DFT results

huntite CaMg$_{3}$(CO$_{3}$)$_{4}$
functional: r2SCAN
root-mean-square displacement of Ca along one axis at 0 K: 0.051 angstrom
root-mean-square displacement of Mg along one axis at 0 K: 0.051 angstrom
root-mean-square displacement of C along one axis at 0 K: 0.050 angstrom
root-mean-square displacement of O along one axis at 0 K: 0.060 angstrom

double perovskite LiBa$_{2}$ReO$_{6}$ (space group #225), electron transport
functional: r²SCAN with spin–orbit coupling
S (600 K, doping 1e+18 cm⁻³): -698 uV/K
S (600 K, doping 1e+19 cm⁻³): -500 uV/K
S (600 K, doping 1e+20 cm⁻³): -304 uV/K
S (600 K, doping 1e+21 cm⁻³): -125 uV/K

In$_{3}$AlAs$_{4}$ (space group #215), holes in the valence band
functional: r²SCAN with spin–orbit coupling
remark: The undoped crystal's own electrons and holes change the coefficient by 10 μV/K or more up to 10¹⁸ per cm³ at 900 K, and the second set's often at heavier doping and lower temperature too. Those values hang on the gap, and on giving electrons and holes the same relaxation time. r2SCAN usually makes a gap too narrow. HSE06 gives these bands a gap of 0.93 eV
S (600 K, doping 1e+18 cm⁻³): 597 uV/K
S (600 K, doping 1e+19 cm⁻³): 403 uV/K
S (600 K, doping 1e+20 cm⁻³): 218 uV/K
S (600 K, doping 1e+21 cm⁻³): 89 uV/K

Al$_{4}$SbAs$_{3}$ (space group #215)
functional: r²SCAN and r²SCAN+rVV10
largest ω$_{LO}$ among the polar modes: 381 1/cm